Computed values

Within r2SCAN on HSE06 geometries, the C_O-Cl_O associate in corundum (Al2O3) (charge 0, spin 1/2, about C1 symmetry, nucleus: Al with 5 O at 1.89 to 2.06 Å and 1 C at 1.91 Å, 1.91 Å from the atom with the most spin) (remark: the isotropic part lacks core polarization) is found to have an isotropic ²⁷Al hyperfine coupling a of -21.8 MHz and an axial ²⁷Al hyperfine coupling b (A∥ = a + 2b) of 2.61 MHz.

Within r²SCAN, substitutional F on the O site in amorphous Ga-Zn-O (Ga:Zn = 1:1) (on a host O site, original nearest neighbours Ga (1.84 Å), Ga (1.89 Å) and Zn (1.91 Å)) (remark: a learned potential made the glass; not checked against measurements; one site in one model; one of its charges may have a lower form; includes a lasting rearrangement of the glass) is found to have a transition level below conduction band (+1/-1) of -0.37 eV.

Within PBEsol ΔSCF on r2SCAN+rVV10 geometries, a surface Hf atom (bonded to 5 O, and to O of the adsorbate; 1.5 Å below the adsorbate-free surface's top heavy atom) beside intact adsorbed HCHO on hydroxylated monoclinic HfO2(-111) surface (2.3 terminal OH/nm², 2.3 bridging OH/nm²) (surface coverage 0.76 nm⁻²) (remark: its lab check passed, but had no case like this; a bond of the surface opens; less sure for a transition metal in a compound) is found to have a core-level Hf 4f7/2 binding-energy shift (relative to the substrate's own line) of -0.11 eV.

Within r2SCAN+rVV10, the etch step *Ga + *NH2 + HF(g) + HF(g) → *Ga-F + HF(g) + NH3(g) (HF turning NH2 into NH3, with a second HF as the proton's relay) on NH2/NH3-terminated GaN(0001) (3:1 ratio, one ligand on every top Ga) (simulation cell with a 1.05 nm² cross-section parallel to the surface) (remark: the polar slab has an unscreened field) is found to have a Ga-F distance in the product between the atoms that were meant to bond of 3.60 Å.

Within PBEsol on r2SCAN+rVV10 geometries, a free-standing (001) film of 6 cation layers cut from polar orthorhombic (Pca21) Hf0.5Zr0.5O2 (polar axis c, Hf and Zr in alternate planes, 1×2 cell, with 2 × (OH⁻ added on the positive face and H⁺ added on the negative face), doped with 1 N for O and 1 F for O per 53 Å² cell, dopants in the middle layers) (remark: not checked against measurements) is found to have a solution energy (taking up HF and NH3 and giving off H2O) of 1.661 eV per N.

Within r2SCAN-D4/SMD//B3LYP-D4, the aqueous reaction between the HF2⁻ anion and SiF3-CH2CH2SiH3 (a cluster analogue of SiC or SiCO) that breaks the Si–C linkage (1 M etchant, 3 more waters treated explicitly, associative channel) (remark: this method missed its lab check; B3LYP-D4 and ωB97M-V disagree, so the saddle may be misplaced) is found to have a Gibbs energy barrier at 25 °C (largest rise from the reactants or any minimum reached first) of 90.8 kJ/mol and a log10 of the Eyring rate per bond in s⁻¹ (25 °C, 1 mol/L of etchant) of -3.1.

Within r²SCAN, a normal Ge-Ge bond near the interface between nitrided GeO2 and Ge(001) (layer: amorphous GeO2, distance from interface 2: 0.1 Å, bonded atoms: 3 Ge + 1 O) (remark: one site in one model; not converged with the cell's size; the same calculation in HSE06 missed its lab check) is found to have an effective correlation energy U (charge -1) of -1.27 eV.

Within ωB97M-V/SMD//B3LYP-D4 with no outer waters, [TaO(C7H4O3)(OH)2(H2O)]- in aqueous media (distorted octahedral, singlet, ligand bound by 1 carboxyl O and 1 phenolic O; ligand, in any protonation state: salicylate) is found to have a Wiberg bond order from Ta to the ligand's phenolic O of 0.59, a Wiberg bond order from Ta to the ligand's carboxyl O of 0.50, a Wiberg bond order from Ta to oxo of 1.68, a lowest Wiberg bond order from Ta to hydroxide of 0.79, a highest Wiberg bond order from Ta to hydroxide of 0.80 and a Wiberg bond order from Ta to water of 0.18.

Within HSE06, an O vacancy near the interface of HfO2/SiO2 on Si(001) (model 2) (d = 0.3 Å on the amorphous HfO2 side of interface 3 (second SiO2/HfO2 interface), coordinated by 3 Hf) (remark: one site in one model; one charge is only metastable; the defect moves or rebonds away from this site; not converged with the cell's size; a lower structure may be missing; this method missed its lab check) is found to have a transition level above valence band of Si (+2/+1) of 3.12 eV, a transition level below conduction band of Si (+2/+1) of -1.99 eV, a transition level above valence band of amorphous HfO2 (+2/+1) of 5.89 eV, a transition level below conduction band of amorphous HfO2 (+2/+1) of -0.33 eV, a transition level above valence band of amorphous SiO2 (+2/+1) of 6.70 eV and a transition level below conduction band of amorphous SiO2 (+2/+1) of 0.77 eV.

Within r2SCAN+rVV10, the ligand transfer F* + Ga(CH3)3 → CH3* + GaF(CH3)2, which hands CH3 to a top Si atom (originally bonded to 3 O and 1 F) on amorphous SiO2 with 4.1 F per nm² (1.45 nm² cell) (remark: this method missed its lab check on barriers; one patch of a glass that a learned potential made; the surface is metastable, as it has a lower form) is found to have an activation barrier (from the adsorbed state) of 1.33 eV, a transition-state energy (relative to the separated reactants) of 0.71 eV, a reverse barrier (from the adsorbed products) of 1.26 eV and an overall barrier (largest rise from any state to a later one, desorption included) of 1.33 eV.

Within PW6B95-D3(BJ)//ωB97X-D3(BJ), the gas-phase protolysis ReF6 + CH3OH → Re(CH3O)F5 + HF (remark: the same calculation in ωB97M-V missed its lab check on transition metals' reaction enthalpies; strong spin-orbit coupling is left out) is found to have a reaction enthalpy at 298 K of -51.3 kJ/mol.

An O atom (bonded to 2 In and 1 Ga; to 2 In, 1 Ga and 1 Zn without the defect; 3.45 Å from the defect) at interstitial H (charge +1; as a hydroxyl; nearest metals Zn at 2.3 Å, Zn at 2.4 Å, Zn at 2.5 Å, Ga at 2.6 Å and In at 2.9 Å) in amorphous InGaZnO4 quenched at 3 K/ps was studied in r²SCAN (remark: not checked against measurements; a learned potential made the glass; includes a lasting rearrangement of the glass; without the cell's charged background, about 0.2 eV higher per unit of positive charge; with the core hole its sign may differ), where its initial-state O 1s binding-energy shift (relative to its element's mean in the defect-free film) equals -0.87 eV and its initial-state O 1s binding-energy shift (relative to the same atom without the defect) equals -0.36 eV.

Within HSE06 on r2SCAN geometries, a Zn atom (bonded to 4 O at 1.96 to 2.06 Å) in amorphous Ga-Zn-O with Ga:Zn = 1:5 (undefected host, quenched structure no. 3) (remark: such values missed their lab check; a learned potential made the glass) is found to have a quadrupole coupling C_Q of ⁶⁷Zn of -20.5 MHz.

Within LAK on r2SCAN geometries, a Ga atom (neighbours O at 1.83, 1.83, 1.86 and 1.88 Å; nearest metal In at 3.18 Å; 7.27 Å from the defect) at an O vacancy (charge +1; the missing O was bonded to 2 Ga and 1 Zn; nearest metals Ga at 1.9 Å, Zn at 2.3 Å, Ga at 2.4 Å, Zn at 3.1 Å and Ga at 3.5 Å) in amorphous multicomponent oxide with In, Ga and Zn cations in a mole ratio of 1:1:2 (remark: a learned potential made the glass; this form is never the stable one in HSE06) is found to have a net s spin on the atom (in its PAW sphere) of 0.006 electrons, a net p spin on the atom (in its PAW sphere) of 0.008 electrons and a net d spin on the atom (in its PAW sphere) of 0.001 electrons.

Within r²SCAN, Mo substituting for Ni at the Σ5 (310)[001] symmetric tilt grain boundary in fluorite NiSi2 (one solute atom per 0.92 nm²) (remark: not checked against measurements; may depend strongly on the coverage; the fracture surfaces are metastable; the cut leaves faces that lie above the crystal's plain ones) is found to have a Rice-Wang change in the work of separation per solute atom (negative if embrittling) (solute at its most stable site on either fracture surface) of -0.02 eV, a change in the work of separation per area (solute at its most stable site on either fracture surface) of 0.00 J/m² and a free-surface segregation energy from a substitutional site in bulk NiSi2 (negative if bound) (solute at its most stable site on either fracture surface) of -0.98 eV.

Within RPBE, S substituting for Mo at the coincidence interface of tetragonal MoSi2(110) with TiN(001) (1 solute per 1.06 nm², 6:12 surface unit cell match, twist angle 1.7°, TiN strain 2.7% and -3.8%) (remark: not checked against measurements; an idealized interface, with no sites tried inside the TiN; the solute relaxes over 1 Å off that site) is found to have a segregation energy from a substitutional site in bulk MoSi2 (negative if bound) (most stable site) of -3.61 eV.

Within ωB97M-V//ωB97X-D3(BJ), the gas-phase reaction Hf(CH3)2Cp2 + SiH(NH2)3 → HfH(CH3)2Cp + Si(NH2)3(cyclo[CHCHCHCHCH]) (second reactant: a molecular model of a hydride on nitride; surface modeled: silicon nitride) (remark: another of the model's groups binds in the highest saddle, which may lie too low) is found to have a Eckart tunneling factor at the highest transition state (100 °C) of 1, a Eckart tunneling factor at the highest transition state (200 °C) of 1, a Eckart tunneling factor at the highest transition state (300 °C) of 1 and a Eckart tunneling factor at the highest transition state (400 °C) of 1.

oxygen vacancy near the Al2SiO5/GaN(0001) interface (interface 2: N-polar GaN (000-1) vs. amorphous Al2SiO5, site 1.1 Å inside the Al2SiO5, bonded to 2 Al + 1 Si) was studied in HSE06 (remark: one site in one model), where its net spin moment (charge state +2) equals 0.00 μB and its shortest distance across the vacancy, Al-Al (charge state +2) equals 3.24 Å.

the reaction Hf(HCl)Cp2NCl* → HfCp2NCl* + HCl* on Hf/N-terminated HfN(100) was studied in harmonic transition-state theory on rev-vdW-DF2 (remark: this method missed its lab check on barriers; a reactant or product has no intact minimum), where its log10 of the forward rate constant in s⁻¹ (200 °C) equals 12.4, its log10 of the forward rate constant in s⁻¹ (300 °C) equals 12.4 and its log10 of the forward rate constant in s⁻¹ (400 °C) equals 12.5.

Within HSE06, P on Si's site next to a vacancy of Zr in ZrSiO4 (I41/amd) (in its lowest form at each charge) (remark: not checked against measurements) is found to have a lowest principal value of the elastic dipole (positive if it expands the crystal) (charge -3, Fermi level at the valence band top) of 10.4 eV, a middle principal value of the elastic dipole (positive if it expands the crystal) (charge -3, Fermi level at the valence band top) of 14.3 eV and a highest principal value of the elastic dipole (positive if it expands the crystal) (charge -3, Fermi level at the valence band top) of 14.4 eV.

Within HSE06, the Zn_Al-Vac_Al associate in AlN (charge 0, spin 1, about Cs symmetry, nucleus: Zn with 4 N at 1.98 to 2.04 Å, part of the defect, 3.16 Å from the atom with the most spin) (remark: the ground state is unsure; may be spin-contaminated; the isotropic part lacks core polarization) is found to have an isotropic ⁶⁷Zn hyperfine coupling a of 10.2 MHz and an axial ⁶⁷Zn hyperfine coupling b (A∥ = a + 2b) of 1.09 MHz.

Within HSE06 on r2SCAN geometries, an O atom (bonded to 2 Ga; to 3 Ga without the defect; 1.44 Å from the defect) at an O vacancy holding two H (charge +2; as one H on metal and a hydroxyl; the missing O was bonded to 3 Ga; nearest metals Ga at 1.8 Å, Ga at 1.8 Å, Ga at 2.3 Å, Ga at 2.9 Å and Ga at 3.3 Å) in amorphous Ga2O3 (remark: such values missed their lab check; a learned potential made the glass) is found to have a quadrupole coupling C_Q of ¹⁷O of -5.46 MHz.

One impact of a neutral 50 eV Ar atom on clean Si(100)-p(2×2) asymmetric-dimer surface after addition of 13.5 F/nm² (normal incidence, aimed at a point 0.1 Å from the middle of the widest gap between the top atoms, trajectory passing 1.44 Å from F 0.5 Å below the top and 0.89 Å from Si 3.5 Å below the top, slab at 0 K, depth measured down from the host's highest atom, negative above it) was studied in r2SCAN molecular dynamics (remark: one trajectory, not a mean), where its kinetic energy of the projectile (at 515.3 fs) equals 0.03 eV.

Within r2SCAN ΔSCF, the Cl_S-Ti_Mo associate in 2H-MoS2 (P63/mmc) (2H polytype, at the measured lattice, charge -1, atom: Mo with 5 S at 2.38 to 2.40 Å and 1 Cl at 2.47 Å, 2.5 Å from the defect) (remark: such values missed their lab check, which had only other elements) is found to have a core-level Mo 3d binding-energy shift (relative to the perfect crystal) of -0.40 eV, an initial-state part of the Mo 3d shift (relative to the perfect crystal) of -0.36 eV and a final-state (screening) part of the Mo 3d shift (relative to the perfect crystal) of -0.04 eV.

the reaction Ir(MeCp)(cod)* → Ir(MeCp)* + cod* on Ir(211) precovered with 5.5 H per nm² (1.82 nm² cell, cod: 1,5-cyclooctadiene) was studied in optB88-vdW//rev-vdW-DF2 (remark: the same calculation in rev-vdW-DF2 missed its lab check on clean surfaces' barriers; an adsorbate's ring lies on the surface, and has nearly left its metal; the barrier may be far too high, as the path may not begin at the reactant's lowest pose; a lower path may have been missed), where its activation barrier from the adsorbed reactant equals 0.98 eV.

Within r2SCAN on r2SCAN+rVV10 geometries, the reaction Si-O + NH3 → Si-NH2 + H-O of one molecule with one Si-O bond in a-CaMgSi2O6 (breaking one 1.7 Å bond, chosen for its low saddle-point energy, between an attacked Si with 5 O ligands and a leaving O linking 2 Si at an angle of 126°) (remark: barely checked against measurements; a learned potential made the glass; other bonds change too; probably about 0.2 eV too low, to judge by coupled cluster on molecules; the search is unsure in glasses with a metal) is found to have a transition-state energy (relative to the free gas and the empty glass) of 1.36 eV.

Within optB86b-vdW on r2SCAN geometries, Sb migration by the vacancy mechanism in NbN (P-6m2) (on Nb's site, paired with a vacancy of Nb, rich limits set by the pure elements or spontaneous vacancies, ignoring other compounds) (remark: the same calculation in r2SCAN missed its lab check; diffusion in real samples may be far faster) is found to have an activation energy of diffusion with equilibrium vacancies (Nb-rich) of 6.41 eV and an activation energy of diffusion with equilibrium vacancies (N-rich) of 3.74 eV.

Within r²SCAN, V_O with NH added, near the amorphous HfO2/amorphous In2O3 interface (distance from interface 1 into the amorphous HfO2: 5.4 Å) (remark: one site in one model; the passivant doesn't stay bonded at the defect; includes a wider rearrangement of the stack; an unsure charge correction; its depth differs with its charge; the same calculation in HSE06 missed its lab check) is found to have a transition level above valence band of amorphous In2O3 (+6/+4) of 0.54 eV, a transition level above valence band of amorphous In2O3 (+6/0) of 0.62 eV and a transition level above valence band of amorphous In2O3 (+4/0) of 0.66 eV.

An H atom (neighbours Zn at 1.68 Å (which has 3 O), Zn at 1.72 Å (3 O); nearest O at 2.94 and 2.94 Å) at an O vacancy holding one H (charge +1; as H on metal; the missing O was bonded to 1 Ga and 3 Zn; nearest metals Zn at 1.7 Å, Zn at 2.3 Å, Zn at 2.5 Å, Zn at 2.6 Å and Ga at 3.3 Å) in amorphous Ga-Zn oxide (Ga:Zn = 1:2) was studied in HSE06 on r2SCAN geometries (remark: such values missed their lab check, which had only other elements; a learned potential made the glass; includes a lasting rearrangement of the glass), where its quadrupole coupling C_Q of ²H equals 0.068 MHz and its field-gradient asymmetry η equals 0.26.

Within r2SCAN+rVV10, the polar Pca2₁ phase of Hf0.5Zr0.5O2 with 9.38 cat.% Y and 9.38 cat.% V (σ = 0, Hf13Zr13Y3V3O64 SQS (one configuration), monodomain, direction 1 = longest axis, direction 3 = +P defined from the fluorite structure) (remark: not checked against measurements; the polar phase is strongly distorted; uncertain, as one strain is very soft; functionals disagree widely) is found to have a piezoelectric constant d33 of -15.4 pm/V.

Rh on Sn's site in rutile SnO2 (P42/mnm) (net spin 2 μB at charge +1 and 1 μB at charge 0) was studied in r²SCAN (remark: such values missed their lab check), where its emission width at 0 K (electron capture at charge +1) equals 0.44 eV.

an added Ta atom in a-InGaZnO4 (defect charge +5, ensemble average over cells) was studied in r²SCAN (remark: not checked against measurements; a learned potential made the glass; a saddle is unconfirmed; a lower path may be missing), where its barrier to migrate 10 Å from its lowest site equals 5.98 eV.